1. Sc₅Si₃/Si(111) interface, with interfacial As: r2SCAN interface energy 0.27 J/m²
2. monoclinic TiO(001) on cubic ZrRu(111): r2SCAN+rVV10 work of separation 3.30 J/m², shortest distance across 2.32 Å, contact potential -1.19 eV
3. hexagonal Nb₂AlC(0001)/trigonal Ge₂Sb₂Te₅(0001) stack: r2SCAN+rVV10 with HSE06 band edges (remark: this method failed a lab check: a barrier's change between two metals on one substrate) electron barrier -0.06 eV, hole barrier 0.40 eV
4. GaSe monolayer in contact with Rh(111): r2SCAN+rVV10 unrelaxed work of separation 1.248 J/m², spacing 2.277 Å, work function of the contact 5.181 eV, change of vacuum level on adding the sheet -0.753 eV
5. cubic PrHg(111)/orthorhombic SrCaSi(001) stack: r2SCAN+rVV10 with HSE06 band edges (remark: this method failed a lab check: a barrier's change between two metals on one substrate; 4f levels left out) electron barrier 0.37 eV, hole barrier 0.47 eV
6. P63/mmc Zr(0001) on Pnma LaGaO3(110): r2SCAN+rVV10 shortest distance across 2.06 Å, interface dipole 1.56 eV
7. PdGe on Ge(111): r2SCAN with HSE06 band edges electron barrier 0.69 eV, hole barrier -0.04 eV
8. SnSe(100) [Pnma] on tetragonal AgGaSe₂(101): r2SCAN+rVV10 work of separation 0.38 J/m², shortest distance across 2.77 Å, interface dipole -0.45 eV
9. In₀.₁₈₇₅Al₀.₆₂₅Ga₀.₁₈₇₅As/AlAs heterostructure (substrate: GaAs(001)): HSE06 with spin–orbit coupling electron barrier from the first layer into the second -0.148 eV, hole barrier from the first layer into the second 0.288 eV, computed first layer's gap 1.831 eV, computed second layer's gap 1.971 eV
10. Ba/InGaAs₂(001) interface: r2SCAN with HSE06 band edges (remark: this method failed a lab check: a barrier's change between two contacts on one III–V crystal; this method failed a lab check: a barrier's change between two nitrides or other such compounds on Si or Ge) electron barrier -0.06 eV, hole barrier 0.58 eV
11. C-for-N substitution at the TiN(111)/GaN(101̄0) interface, 0.76×10¹⁴ atoms/cm²: r2SCAN (remark: an idealized interface; this method failed its lab check on Si and Ge) shift of the electron barrier (doped less clean) 0.03 eV
12. tetragonal Ga₂AsP(112) [zincblende (110)] on cubic GaN(110): r2SCAN+rVV10 with HSE06 band edges valence offset (film less substrate) 1.48 eV, conduction offset (film less substrate) 0.23 eV